| formula | system | theory | remark | result |
|---|---|---|---|---|
| O vacancy near the amorphous HfO2/amorphous Al2O3 interface | interface 2, depth 1.7 Å into a-HfO2, CN(Al) = 1, CN(Hf) = 2 | HISS | one site in one model; includes a wider rearrangement of the stack; the carrier is trapped on other atoms nearby; not converged with the cell's size; a lower structure may be missing; the same calculation in HSE06 missed its lab check | +2/+1 CTL referenced to the VBM of amorphous HfO2 4.75 eV |
| NEt3 adsorbed on Si0.5Ge0.5(100)-(2×1), with one H on each dimer atom | molecular adsorbate, areal density 0.82 nm⁻² | r²SCAN+rVV10 | not checked against measurements; one random arrangement of the alloy | adsorption energy (negative if bound) -0.41 eV |
| Si(111) bearing one Cl per top Si atom, following adsorption of 5.2 Cl per nm² | reaction 1/2 Cl2(g) → Cl(surface), surface unit cell of 1.15 nm² | HSE06//r²SCAN+rVV10 | r2SCAN+rVV10 missed its lab check on metals; a rebuilt layer, which a real surface needn't reach | mean energy of reaction for building up this coverage from zero -0.90 eV; mean ΔE_rxn from 3.5 nm⁻² up to this coverage -1.56 eV |
| loss of one H atom from adsorbed CHCHCC(C)O to the Ir(211) surface, leaving CCHCC(C)O* and H* | - | harmonic transition-state theory on optB88-vdW//rev-vdW-DF2 | the same calculation in rev-vdW-DF2 missed its lab check on barriers | log10(k1/s⁻¹), forward step, T = 200 °C 4.5; log10(k1/s⁻¹), forward step, T = 300 °C 6.0; log10(k1/s⁻¹), forward step, T = 400 °C 7.1; log10 of the reverse rate constant in s⁻¹ at 300 °C, per site at unit coverages 6.4 |